Sr$_2$MgSb$_2$ [Cmc2$_1$] | r2SCAN | VBM shift per unit temperature at 300 K excluding lattice expansion: 0.14 meV/K | ZPR_v at fixed lattice constants: 31 meV | electron–phonon renormalisation of the valence band maximum at 300 K with fixed lattice parameters: 63 meV